DFT results

When Ni3Sn2As2 (R-3m) is calculated with r²SCAN, the ⟨V_Bader⟩(Ni) is 12.4 Å³, the ⟨V_Bader⟩(Sn) is 19.0 Å³ and the ⟨V_Bader⟩(As) is 19.9 Å³.
When MgNbIr2 (P4/mmm) is calculated with r²SCAN, the ⟨V_Bader⟩(Mg) is 5.0 Å³, the ⟨V_Bader⟩(Nb) is 11.8 Å³ and the ⟨V_Bader⟩(Ir) is 22.7 Å³.
We ran r²SCAN on Ni3Ge2 (Pmma) and found that its ⟨V_Bader⟩(Ni) is 11.1 Å³ and its ⟨V_Bader⟩(Ge) is 14.6 Å³.
When La2Co2Te (P63/mmc) is calculated with r²SCAN, the ⟨V_Bader⟩(La) is 23.5 Å³, the ⟨V_Bader⟩(Co) is 20.4 Å³ and the ⟨V_Bader⟩(Te) is 40.7 Å³.
When Na2TiF6 (P321) is calculated with r²SCAN, the ⟨V_Bader⟩(Na) is 8.3 Å³, the ⟨V_Bader⟩(Ti) is 6.5 Å³ and the ⟨V_Bader⟩(F) is 16.4 Å³.
When SrBi2As2 (R-3m) is calculated with r²SCAN+rVV10, the ⟨V_Bader⟩(Sr) is 20.4 Å³, the ⟨V_Bader⟩(Bi) is 31.7 Å³ and the ⟨V_Bader⟩(As) is 33.2 Å³.
When MgUB2O7 (Pbcm) is calculated with r²SCAN, the ⟨V_Bader⟩(Mg) is 4.7 Å³, the ⟨V_Bader⟩(U) is 14.7 Å³, the ⟨V_Bader⟩(B) is 1.8 Å³ and the ⟨V_Bader⟩(O) is 16.9 Å³.
When Y2Rh2Sb (Immm) is calculated with r²SCAN, the ⟨V_Bader⟩(Y) is 15.5 Å³, the ⟨V_Bader⟩(Rh) is 23.7 Å³ and the ⟨V_Bader⟩(Sb) is 27.0 Å³.
When GdYO2Br2 (P4mm) is calculated with r²SCAN+rVV10, the ⟨V_Bader⟩(Gd) is 15.5 Å³, the ⟨V_Bader⟩(Y) is 13.7 Å³, the ⟨V_Bader⟩(O) is 12.2 Å³ and the ⟨V_Bader⟩(Br) is 34.0 Å³.
We ran r²SCAN on TlRu(PO4)2 (R-3) and found that its ⟨V_Bader⟩(Tl) is 31.9 Å³, its ⟨V_Bader⟩(Ru) is 9.6 Å³, its ⟨V_Bader⟩(P) is 2.9 Å³ and its ⟨V_Bader⟩(O) is 15.1 Å³.
When C5H7N5O6 (P-1) is calculated with r²SCAN+rVV10, the ⟨V_Bader⟩(C) is 6.2 Å³, the ⟨V_Bader⟩(H) is 2.2 Å³, the ⟨V_Bader⟩(O) is 15.8 Å³ and the ⟨V_Bader⟩(N) is 11.8 Å³.
When Sr6Ga5N (R-3c) is calculated with r²SCAN, the ⟨V_Bader⟩(Sr) is 22.2 Å³, the ⟨V_Bader⟩(Ga) is 35.3 Å³ and the ⟨V_Bader⟩(N) is 21.6 Å³.
When Sc2ZrS (R3m) is calculated with r²SCAN, the ⟨V_Bader⟩(Sc) is 13.8 Å³, the ⟨V_Bader⟩(Zr) is 33.8 Å³ and the ⟨V_Bader⟩(S) is 23.1 Å³.
We ran r²SCAN on Au8InGa2 (C2/m) and found that its ⟨V_Bader⟩(Au) is 19.7 Å³, its ⟨V_Bader⟩(In) is 17.1 Å³ and its ⟨V_Bader⟩(Ga) is 12.2 Å³.
When MgNb5Rh6 (P2/m) is calculated with r²SCAN, the ⟨V_Bader⟩(Mg) is 5.0 Å³, the ⟨V_Bader⟩(Nb) is 13.7 Å³ and the ⟨V_Bader⟩(Rh) is 19.0 Å³.
When YPd2In (Fm-3m) is calculated with r²SCAN, the ⟨V_Bader⟩(Y) is 14.1 Å³, the ⟨V_Bader⟩(Pd) is 21.7 Å³ and the ⟨V_Bader⟩(In) is 19.4 Å³.